Calculated properties

crystal  space group  functional  elastic Debye temperature [K]
NbLiS3  R-3  PBEsol  329.4